Calculated properties

anatase TiO$_2$ co-doped with 1 Sc and 1 V on Ti sites per 16 formula units, space group P1, fully optimized lattice, most stable atomic arrangement found, axes referred to ideal anatase with a ≤ b by r2SCAN+rVV10 (remark: this method missed its lab check; the cell is polar, so this may be a frozen ferroelectric's response) -> soft-mode share of the ionic permittivity along c 0.40